First-principles data

At the HSE06 ΔSCF on r2SCAN+rVV10 geometries level, an As atom (bonded to 3 H, and to Hf of the surface) of intact adsorbed AsH3 on clean (-111)-oriented monoclinic HfO$_2$ surface (at a coverage of 0.76/nm²) (remark: not checked against measurements) shows an As 3d5/2 core-level shift with respect to As bound to 3 H atoms in gaseous AsH$_3$ of -0.34 eV.